DFT results

| Crystal | System | Theory | Remark | Result |
|---|---|---|---|---|
| 6-layer stack of BN in Ab Ca Ab Bc Ab Bc stacking | stacking order: bottom → top, anions: uppercase | rev-vdW-DF2 with spin-orbit coupling | not checked against measurements | projected weight of the highest-energy valence band state on layer 6 from the bottom 0.00 %; E_CBM(M) − E_vac (top side) -1.641 eV; layer 1 character of the conduction-band minimum (bottom layer = 1) 2 %; layer 2 character of the conduction-band minimum (bottom layer = 1) 9 %; layer 3 character of the conduction-band minimum (bottom layer = 1) 21 %; layer 4 character of the conduction-band minimum (bottom layer = 1) 49 % |
| 6-layer WSe2 in AbA BcB CaC BcB CaC BcB stacking | stacking order: bottom → top, anions: uppercase | rev-vdW-DF2 with spin-orbit coupling | not checked against measurements | projected weight of the highest-energy valence band state on layer 6 from the bottom 4 %; vacuum-aligned CBM at fractional position 0.56 along Γ→K (top-side vacuum reference) -4.114 eV; layer 1 character of the conduction-band minimum (bottom layer = 1) 14 %; layer 2 character of the conduction-band minimum (bottom layer = 1) 23 %; layer 3 character of the conduction-band minimum (bottom layer = 1) 22 %; layer 4 character of the conduction-band minimum (bottom layer = 1) 25 % |